Computed values

HSE06 gives a (10-10) thin film of Sc₃As₂S (approximately 10 Å thick, {211} in cubic notation) an average DOS within approximately ±0.2 eV of the Fermi level of 0.565 states/eV per atom.

r2SCAN gives a Cd substitutional on Pd (9-fold site) in Pd₃Te₂ in #63 (16.7% Cd doping) (remark: doubtful) a c-axis lattice parameter of 7.994 Å.

PBEsol predicts that a neutral Nb monovacancy (site 1 of 3) in TaNb₂C₃ in #12 (36 atoms/cell) has an average DOS within approximately ±0.4 eV of the Fermi level of 0.310 states/eV per atom.

HSE12s predicts that the (110) Ag₂GeS₂Se surface in #36 (18.0 Å thick layer) has an electron affinity (EA) of 4.44 eV.

r2SCAN gives the (100) face of orthogersdorffite (NiAsS) (8.4 Å thick layer) a nearest-neighbor distance averaged over all atoms of 2.286 Å, a vertical distance between the film's topmost and bottommost nuclei of 6.972 Å and a shortest nearest-neighbor distance of 2.273 Å.

r²SCAN+SOC gives Y₆Pt₁₃Ga₄ in #229 an average DOS within approximately ±0.4 eV of the Fermi level of 0.326 states/eV per atom.

r²SCAN+D3(BJ) predicts that SiSbS₃ in #148 has an E_f of -0.50 eV/atom.

PBEsol predicts that Au₈Ag in #139 has an E_f of -0.02 eV/atom.